Computed values

| compound | system | functional | remark | ¹⁷O quadrupole coupling constant (C_Q) [MHz] |
|---|---|---|---|---|
| low-density a-InGaZnO₄ (ρ = 5.53 g/cm³) | O atom (bonded to 1 In and 2 Ga; 3.84 Å from the defect) at interstitial H (charge -1; as a hydroxyl; nearest metals Zn at 2.3 Å, In at 2.6 Å, Zn at 2.9 Å, In at 2.9 Å and Ga at 2.9 Å) | LAK on r2SCAN geometries | such values missed their lab check; a learned potential made the glass; metals trap two of the electrons, and in HSE06 such forms are almost never as stable as charge +1 | 5.56 |